Calculated properties

Ba6Co7F26 in #8 by r2SCAN+U -> formation energy per atom -3.22 eV per atom
Ni5In3Sn2 in #63 by r2SCAN -> formation energy per atom -0.20 eV per atom
Fr4CuSi2O7 in #2 by r2SCAN -> formation energy per atom -2.19 eV per atom
NaSrB5O9 in #14 by r2SCAN -> formation energy per atom -2.73 eV per atom